When Rb2Li2ZrS4 (space group P1) is calculated with DFT (r2SCAN) (remark: doubtful: it includes the strain energy of another functional's geometry), the relative energy taking the C222 atomic ordering with 100% unlike-species pairs as zero is 110.1 meV per atom.
We ran hybrid DFT (HSE06) on monoclinic Cs2Cu2ZrTe4 (space group #3) (ordered C222 structure with 50% unlike-atom pairs) (remark: doubtful: it includes the strain energy of another functional's geometry) and found that its relative energy taking the C222 atomic ordering with 100% unlike-species pairs as zero is 54.16 meV per atom.
When triclinic Cs2Ag2ZrSe4 (space group #1) is calculated with hybrid DFT (HSE06), the relative energy taking the C222 atomic ordering with 100% unlike-species pairs as zero is 121.2 meV per atom.